Simulation summary

- Ti2Be3Si (R-3m): r2SCAN meta-GGA shear modulus 126 GPa, E 293 GPa
- AcO₃Sb (R3c, No. 161): r2SCAN meta-GGA shear modulus 15 GPa, E 37 GPa
- Rh2Ir (I41/amd): r2SCAN meta-GGA shear modulus 184 GPa, E 462 GPa
- Na₅(IO₃)₄F·2H₂O (I4, No. 79): r2SCAN+rVV10 shear modulus 13 GPa, E 32 GPa
- CuHfO₃ (P2₁/c, No. 14): r2SCAN+U shear modulus 70 GPa, E 186 GPa
- Ta7Fe17Al8 (Fm-3m): r2SCAN meta-GGA shear modulus 151 GPa, E 373 GPa
- Ca₃GeTe₄ (R3m, No. 160): r2SCAN+rVV10 shear modulus 23 GPa, E 57 GPa
- GeSnTe₂ (Fd3̄m, No. 227): r2SCAN+rVV10 shear modulus 39 GPa, E 93 GPa
- BiO₆Rh₃ (C2/m, No. 12): r2SCAN meta-GGA shear modulus 54 GPa, E 142 GPa
- H₂Ni₁₁Ti₃ (Cmmm, No. 65): r2SCAN meta-GGA shear modulus 101 GPa, E 262 GPa
- TaTc (Pm3̄m, No. 221): r2SCAN meta-GGA shear modulus 142 GPa, E 364 GPa
- MgAlSiBAs4 (I-4): r2SCAN meta-GGA shear modulus 48 GPa, E 121 GPa
- B₄CaCo (Cmmm, No. 65): DFT-LDA shear modulus 181 GPa, E 420 GPa
- 2H-CuInO2 (P63/mmc): r2SCAN+U shear modulus 38 GPa, E 106 GPa
- Cu₃Gd₂Mn₂Ni₅ (Cmc2₁, No. 36): r2SCAN meta-GGA shear modulus 59 GPa, E 154 GPa
- Ag₆Ge₂NiO₆ (P3̄1m, No. 162): r2SCAN meta-GGA shear modulus 50 GPa, E 134 GPa
- ferric oxide (I4₁/amd, No. 141): r2SCAN+U shear modulus 61 GPa, E 163 GPa; vs experiment: Fe2O3 (R-3c): shear modulus = 91 GPa; Fe2O3 (hematite, R-3c): Young's modulus = 200 GPa (approximate)
- AgAlIn₂Li₂Te₆ (I4̄2d, No. 122): r2SCAN meta-GGA shear modulus 13 GPa, E 35 GPa
- B₁₅Ta₁₆ (Imm2, No. 44): r2SCAN meta-GGA shear modulus 206 GPa, E 499 GPa
- Ag₃S₄V (P4̄3m, No. 215): r2SCAN+rVV10 shear modulus 9 GPa, E 24 GPa
- HgNiMn2O6 (C2/m): r2SCAN+U shear modulus 31 GPa, E 82 GPa
- Fe₁₆Ga₇SbSc₆ (I4/mmm, No. 139): r2SCAN meta-GGA shear modulus 46 GPa, E 122 GPa
- Cs₂GeNiO₄ (Pca2₁, No. 29): r2SCAN+U shear modulus 22 GPa, E 60 GPa
- AlRhRuTi (F4̄3m, No. 216): r2SCAN meta-GGA shear modulus 135 GPa, E 337 GPa
- Ti3N3F (P4/mmm): r2SCAN meta-GGA shear modulus 145 GPa, E 362 GPa
- GaHf₂Ni₂Sb (I4̄2d, No. 122): r2SCAN meta-GGA shear modulus 87 GPa, E 216 GPa
- K₃Mg₂NaO₈Si₂ (Pc, No. 7): r2SCAN+rVV10 shear modulus 36 GPa, E 92 GPa
- ZrTi5N6 (C2/m): r2SCAN meta-GGA shear modulus 184 GPa, E 453 GPa
- CHf₂Se (P6₃/mmc, No. 194): r2SCAN meta-GGA shear modulus 120 GPa, E 292 GPa
- BaC₄La (I4₁/amd, No. 141): r2SCAN meta-GGA shear modulus 28 GPa, E 74 GPa
- LiMg₂NTe (P4/mmm, No. 123): r2SCAN meta-GGA shear modulus 58 GPa, E 138 GPa
- PbPdTi (Fmm2, No. 42): r2SCAN meta-GGA shear modulus 37 GPa, E 100 GPa